DFT results

* CaCu4SbAs [Cmmm, No. 65]: HSE06 hybrid DFT density of states within about 0.4 eV of the Fermi level 0.136 states/eV per atom
* Ta3NbRu12 [Im-3m]: revTPSS density of states within about 0.4 eV of the Fermi level 1.110 states/eV per atom
* PtZnAg7 [Imm2, No. 44]: r²SCAN+D3(BJ)+SOC density of states within about 0.4 eV of the Fermi level 0.245 states/eV per atom
* Ge6Si5C3 [Cm, No. 8], neutral carbon-on-germanium antisite (site 3 of 6), 28 atoms per supercell: rev-vdW-DF2 density of states within about 0.4 eV of the Fermi level 0.059 states/eV per atom
* PdNi4In [F-43m, No. 216], tin-on-indium substitution, 1/4 substitution: r2SCAN meta-GGA density of states within about 0.4 eV of the Fermi level 1.040 states/eV per atom
* BaCu3S3 [R-3, No. 148]: r2SCAN meta-GGA density of states within about 0.4 eV of the Fermi level 0.643 states/eV per atom
* Mg5Sc3 [I4/mmm, No. 139], neutral vacancy on the scandium sublattice (14-fold site), 32 atoms per supercell: SCAN density of states within about 0.4 eV of the Fermi level 0.807 states/eV per atom
* ZrPd2Si2 [I4/mmm, No. 139], neutral vacancy on the zirconium sublattice, 25 atoms per supercell: HSE06 hybrid DFT density of states within about 0.4 eV of the Fermi level 0.447 states/eV per atom
* fcc palladium, vanadium at a substitutional site, 1/27 substitution: HISS density of states within about 0.4 eV of the Fermi level 1.001 states/eV per atom
* trinickel aluminide [P6_3/mmc, No. 194], neutral aluminum-on-nickel antisite, 24 atoms per supercell: HSE12 density of states within about 0.4 eV of the Fermi level 0.201 states/eV per atom, spin polarisation near the Fermi level 11.25 %, largest spin moment on one atom 0.803 μB
* HfOsAs [P31m, No. 157], neutral vacancy on the hafnium sublattice, 27 atoms per supercell: r2SCAN meta-GGA density of states within about 0.4 eV of the Fermi level 0.340 states/eV per atom
* rutile-type ruthenium dioxide, carbon-on-oxygen substitution, 1/16 substitution: HSE06 hybrid DFT density of states within about 0.4 eV of the Fermi level 0.229 states/eV per atom
* MoCrPt14 [P4/mmm, No. 123], neutral boron at an interstitial site, 32 atoms per supercell: r²SCAN-L density of states within about 0.4 eV of the Fermi level 1.029 states/eV per atom, spin polarisation near the Fermi level 15.05 %, net spin moment of the cell 5.594 μB, largest spin moment on one atom 2.887 μB
* AlB2-type scandium diboride: DFT-LDA density of states within about 0.4 eV of the Fermi level 0.304 states/eV per atom
* Ag11CuSn3Sb [Pmm2, No. 25], neutral vacancy on the silver sublattice (site 2 of 6), 32 atoms per supercell: r2SCAN meta-GGA density of states within about 0.4 eV of the Fermi level 0.265 states/eV per atom
* RhPtAg [P4/nmm, No. 129]: HSEsol density of states within about 0.4 eV of the Fermi level 0.562 states/eV per atom
* B2 VRu [Pm-3m, No. 221]: HISS density of states within about 0.4 eV of the Fermi level 1.048 states/eV per atom
* nickel aluminate [I4_1/amd, No. 141], rhodium-on-aluminum substitution, 1/8 substitution: N12 density of states within about 0.4 eV of the Fermi level 0.291 states/eV per atom, spin polarisation near the Fermi level -93.89 %, net spin moment of the cell 7.999 μB, largest spin moment on one atom 1.515 μB
* Co7Ni2Cu [P3m1, No. 156], manganese-on-cobalt substitution (site 5 of 7), dopant: Mn, 14.3%: DFT-LDA density of states within about 0.4 eV of the Fermi level 1.247 states/eV per atom, spin polarisation near the Fermi level -20.19 %, net spin moment of the cell 8.507 μB, largest spin moment on one atom 1.474 μB
* Cu3In [Immm, No. 71]: r2SCAN meta-GGA density of states within about 0.4 eV of the Fermi level 0.261 states/eV per atom
* AgPdPb8 [C222, No. 21]: DFT-LDA density of states within about 0.4 eV of the Fermi level 0.475 states/eV per atom
* Ag5Al [Cm, No. 8], tin-on-aluminum substitution, 1/6 substitution: HSEsol density of states within about 0.4 eV of the Fermi level 0.223 states/eV per atom
* LaTi2Rh2 [I4/mmm, No. 139], barium-on-lanthanum substitution, 1/5 substitution: r²SCAN+rVV10 density of states within about 0.4 eV of the Fermi level 0.880 states/eV per atom
* Sr2Zn4GaSn3 [P-4m2, No. 115], neutral boron at an interstitial site, 30 atoms per supercell: HSE06 hybrid DFT density of states within about 0.4 eV of the Fermi level 0.215 states/eV per atom
* WRu2Zn [Fm-3m, No. 225]: HSE12s density of states within about 0.4 eV of the Fermi level 0.070 states/eV per atom
* ordered Sn0.6Ge0.4 [C2, No. 5], indium-on-tin substitution (site 1 of 6), 1/18 substitution: r2SCAN meta-GGA density of states within about 0.4 eV of the Fermi level 0.148 states/eV per atom
* Hf2Ti6C5 [Cm, No. 8], neutral vacancy on the carbon sublattice (site 1 of 4), 26 atoms per supercell: DFT-LDA density of states within about 0.4 eV of the Fermi level 0.642 states/eV per atom
* Sc2Rh4Cu2B [I4/mmm, No. 139], carbon-on-boron substitution, 1/4 substitution: HSE06 hybrid DFT density of states within about 0.4 eV of the Fermi level 0.172 states/eV per atom
* Sr2MgPt2Sn3 [Cm, No. 8]: WC density of states within about 0.4 eV of the Fermi level 0.382 states/eV per atom
* Ta4NbSe4 [I4/m, No. 87]: SCAN+rVV10 density of states within about 0.4 eV of the Fermi level 0.487 states/eV per atom
* Ba3Au4 [R-3, No. 148], neutral vacancy on the gold sublattice (site 3 of 3), 28 atoms per supercell: HSE06 hybrid DFT density of states within about 0.4 eV of the Fermi level 0.508 states/eV per atom
* MgZr4Cu [P4/mmm, No. 123], neutral vacancy on the copper sublattice, 24 atoms per supercell: r2SCAN meta-GGA density of states within about 0.4 eV of the Fermi level 0.771 states/eV per atom